Simulation summary

Formula; Case; Functional; Remark; Result
attack of H₂O₂ on the oxidized germanium nitride surface model Ge(OH)₃-NHGe(OH)₃ in water that cleaves Ge–N and leaves O–O intact; associative pathway, 3 additional explicit waters, etchant concentration 1 mol/L; PBE0-D3(BJ)/SMD//B3LYP-D4; this method missed its lab check; "maximum Gibbs energy rise from the reactants or any minimum to a later transition state at 25 °C 50.6 kJ/mol; log10 of the per-bond transition state theory rate in s⁻¹ at 25 °C in 1 M etchant 3.9"
aqueous cleavage of the Si-C bond of Si(OH)3-C2H5 (a cluster model of a low-k film, as made or after a plasma) by F⁻; associative pathway, 3 additional explicit waters, etchant concentration 1 mol/L; ωB97M-V/SMD//B3LYP-D4; this method missed its lab check; "maximum Gibbs energy rise from the reactants or any minimum to a later transition state at 25 °C 171.1 kJ/mol; log10 of the per-bond transition state theory rate in s⁻¹ at 25 °C in 1 M etchant -17.2; log10 of the bimolecular Eyring rate constant per bond (L mol⁻¹ s⁻¹, 25 °C, dilute limit) -17.2"
aqueous Si-O scission with HF₂⁻ as the etching species (Si(OSiH₃)(OH)F-OSiH₃ cluster for SiO₂); associative pathway, 3 additional explicit waters, etchant concentration 1 mol/L; LC-ωPBE-D3(BJ)/SMD//B3LYP-D4; this method missed its lab check; "maximum Gibbs energy rise from the reactants or any minimum to a later transition state at 25 °C 52.6 kJ/mol; log10 of the per-bond transition state theory rate in s⁻¹ at 25 °C in 1 M etchant 3.6"
Si–O bond cleavage in Si(OSiH₃)₂(NH₂)-OSiH₃ (silicon oxynitride cluster model) via acid hydrolysis with H₃O⁺ in water; associative pathway, 3 additional explicit waters, etchant concentration 1 mol/L; PBE0-D3(BJ)/SMD//B3LYP-D4; this method missed its lab check; "maximum Gibbs energy rise from the reactants or any minimum to a later transition state at 25 °C 31.0 kJ/mol; log10 of the per-bond transition state theory rate in s⁻¹ at 25 °C in 1 M etchant 7.4"